Simulation summary

hydroxylated wurtzite ZnO(0001) (5.6 bridging OH/nm²), O atom (in CH4InO; bonded to H and In, and to Zn of the surface) of the adsorbed product of the step O-InMe2* + H2O → O-InMe(OH)* + CH4 (earlier: InMe3 binds at O-H and loses Me as CH4), surface coverage 0.92 nm⁻² by r²SCAN ΔSCF on r²SCAN+rVV10 geometries (remark: its lab check passed, but had no case like this; the slab has an unscreened polarization field; the product may have lower forms) → final-state (screening) part of the O 1s shift (relative to the substrate's own line) 1.04 eV